According to r²SCAN+rVV10, Sr₂IrBiN (P4/mmm, #123) has a field gradient Vzz (Ir) of -57.2 ×10²¹ V/m² and a field gradient's asymmetry (Ir) of 0.00.

At the r²SCAN+SOC level, Sr3Co4Sn4 (I-43m) shows a magnetic anisotropy constant of -0.20 MJ/m³ and a magnetic anisotropy energy of -0.080 meV per magnetic atom.

According to r²SCAN, the 197Au Mössbauer parameters of Y₂Cu₄AuGa₃ (P4̄m2, #115) has a quadrupole splitting (Au) of -1.11 mm/s, a field gradient Vzz (Au) of -10.5 ×10²¹ V/m² and a field gradient's asymmetry (Au) of 0.00.

According to r²SCAN, HfNi2Pt (Cmcm) has a field gradient's asymmetry (Hf) of 0.36.